Computed values

crystal	space group	system	method	γ_surf [J/m²]
tetragonal magnesium antimonate	P42/mnm, No. 136	(100) face	DFT (r2SCAN)	1.5